{"formula": "corundum-type Ga2O3", "case": "iron dopant on a gallium site", "xc": "hybrid DFT (HSE06)", "d_NN(Fe–O) at q = +2 [angstrom]": 1.79, "magnitude of the Fe displacement from its lattice site for defect charge +2 [angstrom]": 0.13, "d_NN(Fe–O) at q = +1 [angstrom]": 1.83, "magnitude of the Fe displacement from its lattice site for defect charge +1 [angstrom]": 0.06, "d_NN(Fe–O) at q = 0 [angstrom]": 1.94, "magnitude of the Fe displacement from its lattice site for defect charge 0 [angstrom]": 0.03}